* CoAl4As4Se (No. 160): DFT-PBEsol density of states within about 0.2 eV of the Fermi level 0.283 states/eV per atom, spin polarisation near the Fermi level 12.97 %, largest spin moment on one atom 1.389 μB